Compound & Case & Theory & Remark & Result \\
\hline
amorphous indium gallium zinc oxide with an atomic ratio of In:Ga:Zn = 3:1:2 & O atom (neighbours Ga at 1.86 Å (which has 4 O), Ga at 1.96 Å (4 O), In at 2.27 Å (5 O), In at 2.57 Å (6 O); 2.08 Å from the defect) at an O vacancy (charge 0; the missing O was bonded to 1 In, 2 Ga and 1 Zn; nearest metals In at 1.7 Å, Ga at 2.0 Å, Zn at 2.1 Å, Ga at 2.2 Å and In at 3.7 Å), broadening of 1 eV, energy axis shifted so the ZnO peak matches experiment & LAK with a full core hole on r2SCAN geometries & not checked against measurements; a learned potential made the glass; it may ionize in a larger cell & O K-edge absorption cross section at the 1st of 3 peaks 1.09 Mb; maximum cross-section σ_max of O K-edge absorption peak 2 of 3 0.77 Mb; σ_abs at the 3rd of 3 O K-edge peaks 0.56 Mb \\
am-InGaZnO₄ & O atom (neighbours Zn at 1.98 Å (which has 5 O), In at 2.04 Å (5 O), In at 2.14 Å (5 O)), pristine structure from quench run 1, 1 eV line broadening, absolute energy scale set by the measured peak of ZnO & r2SCAN with half a core hole & not checked against measurements; a learned potential made the glass & O K-edge absorption cross section at the 1st of 2 peaks 0.61 Mb; maximum cross-section σ_max of O K-edge absorption peak 2 of 2 1.24 Mb \\
amorphous indium gallium zinc oxide with an atomic ratio of In:Ga:Zn = 1:2:1 & O atom (neighbours Ga at 1.89 Å (which has 5 O), In at 2.10 Å (5 O), In at 2.18 Å (6 O)), pristine structure from quench run 2, 1 eV line broadening, absolute energy scale set by the measured peak of ZnO & r2SCAN with a full core hole & not checked against measurements; a learned potential made the glass & O K-edge absorption cross section at the 1st of 3 peaks 1.22 Mb; maximum cross-section σ_max of O K-edge absorption peak 2 of 3 0.68 Mb; σ_abs at the 3rd of 3 O K-edge peaks 0.58 Mb \\
amorphous In-Ga oxide (In:Ga = 1:1) & O atom (neighbours Ga at 1.89 Å (which has 4 O), In at 2.05 Å (4 O), In at 2.10 Å (5 O); 2.53 Å from the defect) at an O vacancy (charge +2; the missing O was bonded to 3 In and 1 Ga; nearest metals In at 2.2 Å, Ga at 2.3 Å, In at 2.5 Å, In at 2.6 Å and Ga at 3.8 Å), 1 eV broadening, energy scale calibrated to ZnO's measured peak & r2SCAN with half a core hole & not checked against measurements; a learned potential made the glass & O K-edge absorption cross section at the 1st of 3 peaks 1.09 Mb; maximum cross-section σ_max of O K-edge absorption peak 2 of 3 1.19 Mb; σ_abs at the 3rd of 3 O K-edge peaks 0.41 Mb \\
amorphous indium gallium zinc oxide with an atomic ratio of In:Ga:Zn = 1:1:4 & O atom (neighbours Ga at 1.83 Å (which has 4 O), Zn at 1.92 Å (4 O), In at 2.28 Å (6 O)), defect-free cell from quench 2, reconstructed into a lower-energy geometry, 1 eV spectral smearing, energy scale anchored to the experimental peak of ZnO & r2SCAN with half a core hole & not checked against measurements; a learned potential made the glass & O K-edge absorption cross section at the 1st of 5 peaks 1.00 Mb; maximum cross-section σ_max of O K-edge absorption peak 2 of 5 1.01 Mb; σ_abs at the 3rd of 5 O K-edge peaks 0.85 Mb; cross section at the 4th of 5 maxima in the O K-edge XANES 0.78 Mb; cross section at the 5th of 5 maxima in the O K-edge XANES 0.50 Mb \\
am-Ga₂O₃ & O atom (neighbours Ga at 1.81 Å (which has 4 O), Ga at 1.81 Å (4 O); 2.89 Å from the defect) at an O vacancy (charge 0; the missing O was bonded to 3 Ga; nearest metals Ga at 1.4 Å, Ga at 1.5 Å, Ga at 2.3 Å, Ga at 3.2 Å and Ga at 3.6 Å), broadening of 1 eV, energy axis shifted so the ZnO peak matches experiment & r2SCAN with half a core hole & not checked against measurements; a learned potential made the glass & O K-edge absorption cross section at the 1st of 2 peaks 1.19 Mb; maximum cross-section σ_max of O K-edge absorption peak 2 of 2 0.50 Mb \\
amorphous In-Ga-Zn oxide (In:Ga:Zn = 1:1:2) & O atom (neighbours Zn at 1.98 Å (which has 3 O), In at 2.08 Å (6 O), In at 2.16 Å (6 O); 3.37 Å from the defect) at an O vacancy (charge 0; the missing O was bonded to 1 In and 2 Zn; nearest metals In at 1.8 Å, Zn at 1.8 Å, Zn at 2.2 Å, Zn at 2.8 Å and In at 3.4 Å), 1 eV broadening, energy scale calibrated to ZnO's measured peak & r2SCAN with half a core hole & not checked against measurements; a learned potential made the glass & O K-edge absorption cross section at the 1st of 4 peaks 1.00 Mb; maximum cross-section σ_max of O K-edge absorption peak 2 of 4 0.95 Mb; σ_abs at the 3rd of 4 O K-edge peaks 0.69 Mb; cross section at the 4th of 4 maxima in the O K-edge XANES 0.48 Mb \\
amorphous In-Ga-Zn oxide (In:Ga:Zn = 5:1:3) & O atom (of a hydroxyl; neighbours In at 2.16 Å (which has 6 O), In at 2.17 Å (6 O), In at 2.38 Å (5 O); H at 1.003 Å; 1.0 Å from the defect) at interstitial H (charge +1; as a hydroxyl; nearest metals Zn at 2.4 Å, In at 2.7 Å, In at 2.9 Å, In at 2.9 Å and In at 2.9 Å), 1 eV broadening, energy scale calibrated to ZnO's measured peak & r2SCAN with a full core hole & not checked against measurements; a learned potential made the glass; includes a lasting rearrangement of the glass & O K-edge absorption cross section at the 1st of 3 peaks 0.69 Mb; maximum cross-section σ_max of O K-edge absorption peak 2 of 3 1.28 Mb; σ_abs at the 3rd of 3 O K-edge peaks 0.47 Mb \\